Calculated properties

Crystal & Symmetry & Functional & Result \\
\hline
chalcopyrite AgInS2 & I-42d & r²SCAN & shear modulus (Hill average) 14.97 GPa; Young's modulus (Hill average) 41.43 GPa; elastic constant C11 71.17 GPa; elastic constant C12 53.62 GPa; elastic constant C13 53.56 GPa; elastic constant C33 69.59 GPa \\
BeCd$_4$S$_5$ & #82 & PET-OMAD-S+D3(BJ) (machine-learned potential) & shear modulus (Hill average) 22.15 GPa; Young's modulus (Hill average) 60.13 GPa; elastic constant C11 93.15 GPa; elastic constant C12 54.28 GPa; elastic constant C13 61.99 GPa; elastic constant C33 90.26 GPa \\
Ba2HgAsBi & Cmc21 & SevenNet-l3i5+D3(BJ) (machine-learned potential) & shear modulus (Hill average) 14.69 GPa; Young's modulus (Hill average) 38.55 GPa; Poisson's ratio (Hill average) 0.312; longitudinal speed of sound in a polycrystal 2.720 km/s; transverse speed of sound in a polycrystal 1.421 km/s; elastic Debye temperature 145.2 K \\
FeNiB & #46 & PET-OMat-S (machine-learned potential) & shear modulus (Hill average) 95.09 GPa; Young's modulus (Hill average) 251.8 GPa; highest zone-centre vibration of the computed cell 503.1 cm⁻¹; Poisson's ratio (Hill average) 0.324; longitudinal speed of sound in a polycrystal 6.855 km/s; transverse speed of sound in a polycrystal 3.495 km/s \\